Crystal, Space group, Case, Theory, Remark, Result
Pd2Sn3, "P6_3/mmc, no. 194", -, LDA, -, density of states within about 0.2 eV of the Fermi level 0.318 states/eV per atom
(100) YNbSi surface, "P4/nmm, no. 129", 7.9 Å film, GGA-PBEsol, -, density of states within about 0.2 eV of the Fermi level 0.989 states/eV per atom
L12 Fe3Ni, -, -, GGA-PBEsol, -, density of states within about 0.2 eV of the Fermi level 1.448 states/eV per atom; mean Fermi velocity 2.454 10⁵ m/s; spin polarisation near the Fermi level 12.72 %; largest spin moment on one atom 1.923 μB
Nb3Cr, Fm-3m, "(110) surface, 11.2 Å film", HISS, -, density of states within about 0.2 eV of the Fermi level 0.964 states/eV per atom
K2RuBr6, "C2/m, no. 12", -, GGA-PBEsol, -, density of states within about 0.2 eV of the Fermi level 0.565 states/eV per atom; spin polarisation near the Fermi level -99.18 %; largest spin moment on one atom 1.323 μB
(001) TiPdAu2 surface, "Pmmn, no. 59", 9.9 Å film, GGA-PBEsol, -, density of states within about 0.2 eV of the Fermi level 0.829 states/eV per atom
(001) Ba8CuGa2 surface, "C2/m, no. 12", 15.0 Å film, r²SCAN, -, density of states within about 0.2 eV of the Fermi level 1.049 states/eV per atom
(111) L12 TaRh3 surface, -, 17.8 Å film, GGA-PBEsol, -, density of states within about 0.2 eV of the Fermi level 0.729 states/eV per atom
(100) Ca2Pd2Bi surface, "P4/mbm, no. 127", 7.8 Å film, GGA-PBEsol, doubtful, density of states within about 0.2 eV of the Fermi level 0.386 states/eV per atom
(001) Rh2Pt5 surface, "C2/m, no. 12", 12.2 Å film, OFR2, -, density of states within about 0.2 eV of the Fermi level 1.862 states/eV per atom
(10-10) ZrNiGe surface, "P6_3mc, no. 186", 7.1 Å film, GGA-PBEsol, -, density of states within about 0.2 eV of the Fermi level 0.782 states/eV per atom
InGa4AsSb4, R3m, -, HSE, -, density of states within about 0.2 eV of the Fermi level 0.027 states/eV per atom
Sc3AuGa2, P4/mmm, -, GGA-PBEsol, doubtful, density of states within about 0.2 eV of the Fermi level 0.802 states/eV per atom
(110) TiVRuSn surface, "F-43m, no. 216", 6.7 Å film, HSE12s, -, density of states within about 0.2 eV of the Fermi level 0.173 states/eV per atom; spin polarisation near the Fermi level 90.10 %; largest spin moment on one atom 2.768 μB
Hf4C3N, -, "film, in (110) orientation,, about 11 Å thick ({100} on the underlying cubic axes), with Si for the outermost C", rev-vdW-DF2, -, density of states within about 0.2 eV of the Fermi level 0.267 states/eV per atom
(110) Sc4Ru3Si surface, "P4/mmm, no. 123", 6.9 Å film, optB88-vdW, -, density of states within about 0.2 eV of the Fermi level 0.829 states/eV per atom